{"formula": "ordered In0.75Al0.25N", "sg": "Pmm2, orthorhombic", "case": "neutral Al-site vacancy, 32 atoms per supercell, pure elements as reference", "xc": "SevenNet-l3i5 (machine-learned potential)", "defect formation energy [eV]": 8.69}
{"formula": "Cs2Pd2CoS4", "sg": "Fmmm, orthorhombic", "case": "neutral O at an interstitial site, 36 atoms per supercell, pure elements as reference", "xc": "r2SCAN+rVV10", "remark": "doubtful: it includes the strain energy of another functional's geometry", "defect formation energy [eV]": -1.37}
{"formula": "PtAu", "sg": "P4/nmm, tetragonal", "case": "neutral Pt-site vacancy, 36-atom supercell, Pt-rich conditions", "xc": "HSE06", "remark": "doubtful: it includes the strain energy of another functional's geometry", "defect formation energy [eV]": 1.22}
{"formula": "TiTa5W6", "sg": "C2/m, monoclinic", "case": "neutral Ta-site vacancy (site 2 of 3), 24 atoms per supercell, pure elements as reference", "xc": "r²SCAN", "defect formation energy [eV]": 4.99}
{"formula": "Pb7S5Se2", "sg": "P-1, triclinic", "case": "neutral Pb-site vacancy (site 2 of 4), 28 atoms per supercell, pure elements as reference", "xc": "r2SCAN+SOC", "remark": "doubtful: it includes the strain energy of another functional's geometry", "defect formation energy [eV]": 2.06}
{"formula": "Pt3Cu2Al3", "sg": "P4mm, tetragonal", "case": "neutral antisite Pt on the Al sublattice (next to 6 Al, 4 Cu and 2 Pt), 32 atoms per supercell, pure elements as reference", "xc": "optB88-vdW", "remark": "doubtful: it includes the strain energy of another functional's geometry", "defect formation energy [eV]": -0.96}
{"formula": "Bi4Sb2SeTe8", "sg": "P3m1, trigonal", "case": "neutral Te-site vacancy (site 2 of 8), 45 atoms per supercell, pure elements as reference", "xc": "MACE-MPA-0 (machine-learned potential)", "remark": "doubtful: it includes the strain energy of another functional's geometry", "defect formation energy [eV]": 1.69}
{"formula": "CaLa3Fe4O12", "sg": "Pm, monoclinic", "case": "neutral antisite La on the Fe sublattice (site 2 of 2), 40 atoms per supercell, pure elements as reference", "xc": "PBEsol", "remark": "doubtful: two programs disagree under PBEsol", "defect formation energy [eV]": -0.61}
{"formula": "In4PAs3", "sg": "Pmn21", "case": "neutral As vacancy (site 2 of 3), 32-atom cell, from the pure elements", "xc": "r2SCAN+D3(BJ)", "remark": "doubtful: it includes the strain energy of another functional's geometry", "defect formation energy [eV]": 2.76}
{"formula": "LaIr2CoAl4", "sg": "R-3m", "case": "neutral Al vacancy (13-fold site), 32-atom cell, from the pure elements", "xc": "BEEF-vdW", "defect formation energy [eV]": 3.38}
{"formula": "NbW2S5Te", "case": "neutral W-site vacancy (next to 4 S and 2 Te) in a sheet, 27 atoms per supercell, pure elements as reference", "xc": "r²SCAN", "defect formation energy [eV]": 4.52}
{"formula": "Co3Cu3Al8", "sg": "P-1, triclinic", "case": "neutral antisite Cu on the Al sublattice (site 1 of 4), 28 atoms per supercell, pure elements as reference", "xc": "SOGGA11", "remark": "doubtful: it includes the strain energy of another functional's geometry", "defect formation energy [eV]": 1.06}
{"formula": "willemite-II silicon nitride", "sg": "I-43d, cubic", "case": "neutral Si-site vacancy, 28-atom supercell, N-rich conditions", "xc": "r2SCAN+D3(BJ)", "remark": "doubtful: it includes the strain energy of another functional's geometry", "defect formation energy [eV]": 7.92}
{"formula": "Cs2AuBi", "sg": "Cmcm, orthorhombic", "case": "neutral antisite Au on the Cs sublattice, 32 atoms per supercell, pure elements as reference", "xc": "HSE06", "remark": "doubtful: it includes the strain energy of another functional's geometry", "defect formation energy [eV]": 0.95}
{"formula": "Ti3TaNb2Ru6", "sg": "P-3m1, trigonal", "case": "neutral Ru-site vacancy (next to 4 Nb and 4 Ti), 36 atoms per supercell, pure elements as reference", "xc": "HSE06", "remark": "doubtful: it includes the strain energy of another functional's geometry", "defect formation energy [eV]": 1.34}
{"formula": "Sc6NiGa2", "sg": "P-62m, hexagonal", "case": "neutral Sc-site vacancy (13-fold site), 27 atoms per supercell, pure elements as reference", "xc": "r²SCAN", "remark": "doubtful", "defect formation energy [eV]": 2.51}
{"formula": "Cd4Hg2S3Te3", "sg": "P1, triclinic", "case": "neutral Cd-site vacancy (site 1 of 4), 24 atoms per supercell, pure elements as reference", "xc": "PBEsol+D3(BJ)", "remark": "doubtful: it includes the strain energy of another functional's geometry", "defect formation energy [eV]": 2.78}
{"formula": "AcFBrI", "case": "neutral Ac vacancy in a sheet, 36-atom cell, from the pure elements", "xc": "HSE06", "defect formation energy [eV]": 10.66}
{"formula": "Pb3SnSe4", "sg": "I4/mmm, tetragonal", "case": "neutral H at an interstitial site, 32 atoms per supercell, pure elements as reference", "xc": "SCAN+rVV10", "remark": "doubtful: it includes the strain energy of another functional's geometry", "defect formation energy [eV]": 0.98}
{"formula": "Mg2Pt9Ga", "sg": "P4/mmm, tetragonal", "case": "neutral Pt-site vacancy (site 2 of 4), 24 atoms per supercell, pure elements as reference", "xc": "MACE-MPA-0 (machine-learned potential)", "defect formation energy [eV]": 1.40}
{"formula": "NbPd6Cu", "sg": "P4/mmm", "case": "neutral Cu-on-Nb antisite, 32-atom cell, from the pure elements", "xc": "r²SCAN", "defect formation energy [eV]": 2.06}
{"formula": "ordered InP0.75As0.25", "sg": "Pmm2, orthorhombic", "case": "neutral In-site vacancy (next to 2 As and 2 P), 32 atoms per supercell, pure elements as reference", "xc": "r²SCAN", "defect formation energy [eV]": 4.48}
{"formula": "MgLaSn", "sg": "P63/mmc, hexagonal", "case": "neutral C at an interstitial site, 36 atoms per supercell, pure elements as reference", "xc": "PET-OMAD-S (machine-learned potential)", "remark": "doubtful: it relaxed to a cell whose proportions differ from the given one's by over 8%", "defect formation energy [eV]": 1.61}
{"formula": "Cu9ZnGa2", "sg": "P4/mmm, tetragonal", "case": "neutral Zn-site vacancy, 48 atoms per supercell, pure elements as reference", "xc": "r²SCAN", "defect formation energy [eV]": 1.41}